When a free-standing (110) slab of nonpolar orthorhombic (Pbcn) ZrO2 with 2 cation layers (pristine surface, fixed symmetry, indexed using lattice parameters 5.0, 5.6 and 5.2 Å) is calculated with HSE06 on r²SCAN+rVV10 geometries (remark: this method missed its lab check; the Pbcn crystal isn't quite a minimum; keeps its phase only while its symmetry is held; the k-mesh can miss a band edge), the ionisation energy (from the bulk band edge, mean of both faces) is 7.40 eV.
We ran HSE06 on r²SCAN+rVV10 geometries on a freestanding (010)-oriented HfO2 thin film 6 cation layers thick, cut from the ferroelectric orthorhombic Pca2_1 phase (polar axis along c, 2 O replaced by NH on each surface per 26 Å² cell) (remark: this method missed its lab check; sensitive to the arrangement of H; the k-mesh can miss a band edge) and found that its ionisation energy (from the bulk band edge, mean of both faces) is 6.63 eV.
We ran one-shot HSE06 on r²SCAN+rVV10 orbitals and geometries on an unsupported 5-cation-layer Hf0.5Zr0.5O2 (111) slab cleaved from the monoclinic P21/c phase (alternating Hf/Zr layers, coverage of 4 H2O per 49 Å² surface cell on each side) (remark: this method missed its lab check; sensitive to the arrangement of H; the k-mesh can miss a band edge) and found that its ionisation energy (from the bulk band edge, face with the higher vacuum level) is 7.14 eV and its ionisation energy (from the bulk band edge, face with the lower vacuum level) is 7.03 eV.